Simulation summary

Q: What does r2SCAN shifted to the HSE06 gap give for SrMgZn2F8 (space group Cmmm)?
A: The refractive index at 589 nm (along a) is 1.45, the refractive index at 589 nm (along b) is 1.45 and the refractive index at 589 nm (along c) is 1.48.

Q: What does r2SCAN+U+rVV10 shifted to the HSE06 gap give for CuCo2Cl6 (space group C2/c)?
A: The refractive index at 589 nm (along b) is 1.89, the refractive index at 589 nm (at 7° from c) is 1.95 and the refractive index at 589 nm (nearly perpendicular to the bc plane) is 2.16.